compound & symmetry & system & method & remark & result \\
\hline
stibnite Sb2S3 & Pnma & Ta substituting for Sb (5-fold site), 1 in 16 & DFT-LDA & doubtful: it includes the strain energy of another functional's geometry & substitutional energy -0.07 eV \\
MgAl4O7 & C2/c, No. 15 & neutral Mg monovacancy, 48-atom supercell & r²SCAN+D3(BJ)-ATM & - & calculated width of the largest electronic gap close to E_F 4.257 eV; calculated energy of the lowest unoccupied state relative to the highest occupied state 0.491 eV \\
Zn3Se2Te & I-4m2, No. 119 & (100) face, t_film = 4.1 Å & r²SCAN+SOC & - & E_vac − E_CBM 3.18 eV \\
Ag2HgSiSe4 & I-42m, No. 121 & (100) face, t_film = 5.8 Å & DFT (r2SCAN) & - & calculated VBM–CBM gap 1.40 eV \\